Calculated properties

When Mg5AgAu4 (space group No. 123) is calculated with r2SCAN meta-GGA, the states at the Fermi level is 0.27 per eV per atom.